DFT results

Crystal & Space group & Case & Theory & Remark & Result \\
\hline
(100)-oriented Sr$_{2}$O$_{5}$I surface & #5 & thickness t = 9.1 Å & DFT-r2SCAN & - & surface energy 1.0 J/m2 \\
Hf$_{2}$Se & - & (0001)-oriented slab, approximately 12 Å thick, with Sn on the outermost Hf sites & DFT-HSE06 & - & theoretical band gap 0.0 eV \\
TaTi2C3 & P-3m1 & (10-10) surface, 10.7 Å film & HSEsol & - & density of states within about 0.2 eV of the Fermi level 0.174 states/eV per atom \\
(100)-oriented AgBiSF$_{2}$ surface & #63 & thickness t = 5.7 Å & HISS+SOC & - & electron affinity 3.9 eV \\
Hf4NbC2N3 & Cm & neutral Hf vacancy (site 4 of 4), 30-atom cell & DFT-PBEsol & - & density of states within about 0.4 eV of the Fermi level 0.238 states/eV per atom \\
La3As2S & Immm & (100) surface, 8.5 Å film & DFT-HSE06 & - & work function 2.8 eV \\
(100)-oriented LaRu$_{2}$GeN surface & #63 & thickness t = 7.9 Å & PET-MAD-S 1.6 (machine-learned potential) & - & surface energy 1.7 J/m2 \\
AuNi$_{3}$Sn$_{3}$ & #8 & - & PET-OMat-S (machine-learned potential) & - & lowest optical phonon at the zone centre (negative if imaginary) 67.91 cm⁻¹ \\
Rb$_{2}$K$_{4}$SbBi & #187 & Ba incorporated on the Rb sublattice (next to 3 Bi and 6 K), 1 of 6 replaced & AM05 & doubtful & net spin moment of the cell 0.000 μB; largest spin moment on one atom 0.000 μB \\
Mg8Sn2Se5STe4 & Pm & - & DFT-r2SCAN & - & mean distance from S to its 6 nearest neighbours 2.739 Å; mean distance from Se to its 6 nearest neighbours 2.834 Å \\
Au$_{12}$AgIn$_{3}$ & #38 & neutral Au-on-In antisite defect (site 2 of 2), 32-atom simulation cell & r2SCAN+SOC & - & density of states within about 0.4 eV of the Fermi level 0.299 states/eV per atom \\
ScMg2Cu2 & P-1 & - & DFT-HSE06 & doubtful: the cells may differ in a second way, such as a distortion that only some of them made, so their differences needn't come from the stated change & density of states within about 0.4 eV of the Fermi level 0.456 states/eV per atom \\
Na$_{2}$SVO$_{4}$F$_{3}$ & #2 & neutral Na vacancy defect (next to 2 F and 5 O), 44-atom cell, chemical potentials of the pure elements & DFT-PBEsol & - & defect formation energy 2.7 eV \\
MgCd$_{2}$ZnO$_{4}$ & #12 & - & MACE-MPA-0 (machine-learned potential) & - & bulk modulus 138 GPa \\
La3CoAl3Sn2 & P-62m & - & DFT-HSE06 & - & theoretical band gap 0.0 eV \\
(100)-oriented CuZrF$_{6}$ surface & #12 & thickness t = 8.6 Å & DFT-PBEsol & - & surface energy 0.6 J/m2 \\
InGa$_{5}$AlP$_{7}$ & #44 & neutral Ga vacancy defect (site 1 of 5), 28-atom simulation cell & DFT-HSE06 & - & theoretical widest gap near the Fermi level 1.850 eV; theoretical gap between filled and empty levels 0.000 eV \\
ZnS & Cm & Ge substituting for S (site 4 of 5), 1 in 20 & DD-RSH-CAM & - & theoretical gap between filled and empty levels 0.000 eV \\
MoVTe4 & P-3m1 & Sb substituting for V, 1 in 6 & optPBE-vdW & doubtful: the moment doesn't fit the electron count, so bands are partly filled on this k-mesh & net spin moment of the cell 5.662 μB; largest spin moment on one atom 1.350 μB \\
SrInP & - & (100) film, about 7 Å thick (on the ordered crystal's own axes) & DFT-PBEsol & doubtful & density of states within about 0.2 eV of the Fermi level 0.399 states/eV per atom \\
(100)-oriented Na$_{2}$CN$_{2}$ surface & #12 & thickness t = 11.8 Å & DFT-PBEsol & - & electron affinity 1.7 eV \\
Ni$_{3}$InBi & #187 & - & DFT-PBEsol & - & volume 16 Å³/atom \\
Hf$_{2}$Zr$_{2}$S$_{7}$Se & #156 & - & HSE06+D3(BJ) & - & theoretical widest gap near the Fermi level 1.057 eV; theoretical gap between filled and empty levels 1.057 eV \\
γ′-TiCo$_{3}$ & - & Nb incorporated on the Ti sublattice, 1 of 8 replaced & DFT-PBEsol & - & substitution energy 0.3 eV \\